Calculated properties

crystal; case; theory; remark; result
amorphous Ga-Zn oxide (Ga:Zn = 1:1); "Ga atom (bonded to 4 O; 3.97 Å from the defect) at interstitial H (charge +1; as a hydroxyl; nearest metals Ga at 2.4 Å, Zn at 2.7 Å, Ga at 2.8 Å, Zn at 2.8 Å and Ga at 3.4 Å)"; LAK on r2SCAN geometries; "such values missed their lab check; a learned potential made the glass"; C_Q(⁷¹Ga) -8.9 MHz
single Si atom on free-standing 1L h-BN with a 21.8° 5–7 tilt grain boundary and B–B bonds; relaxed defect asymmetric between its two sides, one designated the upper; r2SCAN+rVV10; "r2SCAN+rVV10 missed the one such barrier measured; bonds of the sheet break open; the atom probably desorbs more easily than it passes"; "activation energy for crossing the sheet downward from its landing site 2.16 eV; barrier to pass through the sheet from where it lands, from below 2.08 eV"
fourth transition state in the aqueous cleavage of the Si-N bond of Si(NH2)(OH)2-NHSiH3 (a cluster model of silicon nitride) by HF2⁻ with NH4⁺; "3 further explicit waters, etchant at 1 mol/L, its parts already together, associative path; at this point: Si-N breaks"; B3LYP-D4/C-PCM; -; "Si–N(leaving group) distance 2.448 Å; imaginary frequency (absolute value) 148 1/cm"
a 2-atom Mn cluster on bare θ-TaN(0001), ending in Ta; lowest form found, unreacted with the surface; r2SCAN+rVV10; "this method missed its lab check; the program warned about an electronic state; the slab's magnetism may be an artefact; its magnetic state differs between methods"; "−E_form per atom of the adsorbed cluster, relative to isolated adatoms (positive = stable) -0.30 eV; dissociation energy for loss of one atom as an isolated adatom -0.60 eV; E_b = (E_slab + n E_atom − E_cluster/slab)/n 3.31 eV"